First-principles data

- ordered In<sub>0.5</sub>Ga<sub>0.5</sub>F<sub>3</sub>(11-20) surface (space group R-3, #148), 7.8 Å film: GAM valence band maximum below the vacuum level 9.56 eV
- Ag<sub>12</sub>Cu<sub>2</sub>Zn (space group Immm, #71): r2SCAN+rVV10 (remark: doubtful: it includes the strain energy of another functional's geometry) ΔH<sub>mix</sub> relative to CuAg<sub>4</sub> (Immm) and ZnAg<sub>4</sub> (Immm) -2.970 meV/atom
- Pt<sub>2</sub>SnTiS<sub>8</sub> (space group P3m1, #156), neutral interstitial Sn, 36-atom cell, from the pure elements: r²SCAN (remark: doubtful: it includes the strain energy of another functional's geometry) E<sub>form</sub> 0.83 eV
- Ga<sub>2</sub>Sc<sub>4</sub>O(100) surface (space group I4/mmm, #139), 10.4 Å film: HSE06 calculated bandgap 0.00 eV
- InAu<sub>6</sub>Cu<sub>2</sub> (space group Immm, #71): PET-MAD-S 1.6 (machine-learned potential) Debye temperature derived from elastic moduli 139.7 K
- Al<sub>3</sub>AgNiPt (space group P3m1, #156), neutral Pt monovacancy, 24-atom cell: r²SCAN electronic DOS in a window of about ±0.4 eV centered on the Fermi energy 0.348 states/eV per atom
- Ag<sub>2</sub>SrSeTe(11-20) surface (space group P3m1, #156), 4.5 Å film: HSE06 CBM depth below vacuum 2.80 eV
- La2SbSe (space group R-3m), (11-20) surface, 4.4 Å film: vdW-DF-cx (remark: doubtful: it includes the strain energy of another functional's geometry) E<sub>surf</sub> 1.04 J/m^2
- CoRhV<sub>6</sub> (space group Pm-3, #200): HSE06 electronic DOS in a window of about ±0.4 eV centered on the Fermi energy 0.539 states/eV per atom
- Rb2Al2SeS3 (space group Pm): N12-SX (remark: doubtful: it includes the strain energy of another functional's geometry) ΔH<sub>mix</sub> relative to RbAlS<sub>2</sub> (Ama2) and RbAlSe<sub>2</sub> (Ama2) -1.963 meV/atom
- Mo<sub>3</sub>Ta<sub>2</sub>C<sub>2</sub>N<sub>3</sub> (space group P3m1, #156), Cr-for-Mo substitution (site 1 of 3), 1 in 12: r²SCAN electronic DOS in a window of about ±0.4 eV centered on the Fermi energy 0.231 states/eV per atom
- MgPb7Se8 (space group P-1), In substituting for Pb (site 3 of 4), 1 in 14: HSE06 (remark: doubtful: it includes the strain energy of another functional's geometry) substitution energy E<sub>sub</sub> 0.61 eV
- SrMgPt2Sn (space group I-4m2), (100) surface, 4.3 Å film: r2SCAN+D3(BJ)+SOC (remark: doubtful) electronic DOS in a window of about ±0.2 eV centered on the Fermi energy 0.652 states/eV per atom
- V12Al3Ge (space group Pmmm): r²SCAN a 4.688 Å, lattice constant b 4.749 Å, unit-cell parameter c 9.750 Å
- KNaTeBr6 (space group P312), (11-20) surface, 7.3 Å film: HSE06 valence band maximum below the vacuum level 7.15 eV
- Pt<sub>2</sub>Cr (space group Fmmm, #69), neutral B interstitial defect, 36-atom cell: r²SCAN maximum displacement of a host atom from its unrelaxed position 0.200 Å
- PdLa<sub>2</sub>O<sub>2</sub> (space group I4/mmm, #139): AM05 electron band mass 0.56 m_0
- GaAu<sub>2</sub>Te<sub>3</sub>(010) surface (space group Cc, #9), 19.7 Å film: TASK calculated bandgap 0.00 eV
- ordered Hf<sub>0.5</sub>Ti<sub>1.5</sub>Ga (space group Pmc2<sub>1</sub>, #26), neutral Ti antisite on the Ga site (next to 1 Hf and 8 Ti), 24-atom cell, from the pure elements: LDA (remark: doubtful: it includes the strain energy of another functional's geometry) E<sub>form</sub> 1.72 eV
- ZnBeTe<sub>2</sub>, (010)-oriented slab, about 8 Å thick ({11-20} on the underlying hexagonal axes): rev-vdW-DF2 CBM depth below vacuum 3.37 eV
- InCu<sub>3</sub>(0001) surface (space group P6<sub>3</sub>/mmc, #194), 8.6 Å film: PBEsol E<sub>surf</sub> 1.21 J/m^2
- AlTi<sub>3</sub>CN (space group P-3m1, #164), neutral Ti antisite on the Al site, 48-atom cell, from the pure elements: LDA (remark: doubtful: it includes the strain energy of another functional's geometry) E<sub>form</sub> 1.08 eV
- IrVNbTi(110) surface (space group F-43m, #216), 13.1 Å film: LDA electronic DOS in a window of about ±0.2 eV centered on the Fermi energy 0.886 states/eV per atom
- ordered Sn<sub>0.25</sub>Ge<sub>0.3125</sub>Si<sub>0.4375</sub> (space group Cm, #8), P-for-Si substitution (site 1 of 7), 1 in 14: PBEsol substitution energy E<sub>sub</sub> 0.16 eV